Computed values

Calculations on NbAg4 (I4/m) with MACE-MPA-0 (machine-learned potential) (remark: without LO-TO splitting) yield a highest phonon wavenumber at q = 0 (without LO–TO splitting) of 166 cm-1.
Calculations on Ga5N4P (No. 160) with HSE06 yield a heat of formation of -0.35 eV atom⁻¹.
With TASK, we obtain for Ga3Al3TeSe2S3 (No. 157) (ε_biax = -2% in the (0001) plane) a calculated band gap of 2.08 eV.
Calculations on HfReB2 (Amm2) with PET-OMAD-S (machine-learned potential) (remark: without LO-TO splitting) yield a highest phonon wavenumber at q = 0 (without LO–TO splitting) of 679 cm-1.